First-principles data

With LAK on r2SCAN geometries, we obtain for SiGe (F-43m) at a substitutional Sb doping level of 3.7×10²⁰ cm⁻³ (Ge-site dopant fraction x = 1.56%) (ordered alloy, periodic dopants in charge state q = 0, undoped lattice parameters from r2SCAN, w/o SOC) (remark: not checked against measurements) an energy separation of the L valley from the lowest conduction band minimum in the undoped crystal of 0.451 eV and a doping-induced shift of the L valley relative to the conduction band edge of 0.001 eV. Calculations on the gas-phase ion-pair formation e⁻ + MoCpCl(CO)3 → MoCl(CO)3⁻ + Cp⁺ + e⁻ with B2GP-PLYP-D3(BJ)//ωB97X-D3(BJ) (remark: not checked against measurements) yield a thermochemical threshold at 0 K of 8.15 eV.